Crystal & Symmetry & Case & Functional & Remark & Result \\
\hline
Fe$_4$Co & No. 69 & - & DFT-PBEsol & - & spin polarisation near the Fermi level 10.52 %; largest spin moment on one atom 2.424 μB \\
HfMn & No. 227 & Y-on-Hf substitution ($\mathrm{Y_{Hf}}$), site fraction 1/12 & DFT-PBEsol & doubtful & spin polarisation near the Fermi level -0.24 %; net spin moment of the cell 0.200 μB \\
D019 Ni$_3$In & - & Bi-on-Ni substitution ($\mathrm{Bi_{Ni}}$), site fraction 1/18 & hybrid DFT (HSE06) & - & spin polarisation near the Fermi level -16.78 %; net spin moment of the cell 7.866 μB; largest spin moment on one atom 0.846 μB \\
Fe$_3$As (111) & No. 221 & slab thickness = 4.1 Å & HSEsol & doubtful & spin polarisation near the Fermi level -41.94 % \\
Sr$_3$MnFeO$_7$ & No. 107 & - & DFT-PBEsol & doubtful & spin polarisation near the Fermi level -29.99 % \\
4Hb-tantalum(IV) sulfide & No. 194 & Gd-on-Ta substitution ($\mathrm{Gd_{Ta}}$) (site 2 of 2), with 6.25% gadolinium & rVV10 & doubtful: the cells may be in different spin or electronic states, so their differences needn't come from the stated change & spin polarisation near the Fermi level 3.04 %; net spin moment of the cell 6.597 μB \\
Ca$_2$FeO$_3$Br & No. 129 & - & BEEF-vdW & not the ground state; doubtful: differences from other cells or methods may come from unequal k-meshes, smearings or other settings & spin polarisation near the Fermi level -73.41 % \\
Sr$_4$MoVO$_8$ & No. 65 & neutral Sr-site vacancy ($\mathrm{v_{Sr}}$) (site 2 of 2), 28-atom host supercell & DFT-PBEsol & doubtful & spin polarisation near the Fermi level 45.37 %; net spin moment of the cell 2.338 μB \\